First-principles data

CuNi3O6 (Cmmm) by r²SCAN -> shear modulus 80 GPa, Young's modulus 214 GPa
cubic BAs (F-43m) by r2SCAN's bands and phonons, by Fröhlich's formula -> Fröhlich coupling α of the more strongly coupled carrier, with r2SCAN's phonons 0.0
monoclinic double perovskite Sr2CaMoO6 by the RPA on formation and cohesion (on r2SCAN's orbitals) -> cohesive energy by the RPA 5.44 eV per atom, formation energy by the RPA -2.87 eV per atom
Ba2Sr(PO4)2 (No. 166) by r²SCAN -> shear modulus 39 GPa, Young's modulus 101 GPa
As2Te2S (No. 166) by diffusion Monte Carlo on cohesion (with LDA's fixed nodes) -> cohesive energy by diffusion Monte Carlo 2.66 eV per atom
SrAg3Si (P4/nmm) by PBEsol -> net moment 0.0 μB/atom
ScPdGa (Pnma), (201) surface by r²SCAN -> surface energy 1.4 J/m2
cubic LaAlO3 by evGW0 from r2SCAN -> least direct gap by evGW0 5.92 eV; vs experiment: LaAlO3 (perovskite, R-3c): band gap = 5.6 eV